formula & symmetry & system & method & remark & formation energy E_f [eV] \\
\hline
Mo3 S4 Se4 Ta1 & P3m1 & neutral molybdenum-on-selenium antisite (site 2 of 4), 36-atom supercell, referenced to the pure elements & PET-OMat-S (machine-learned potential) & doubtful: it includes the strain energy of another functional's geometry & 4.2 \\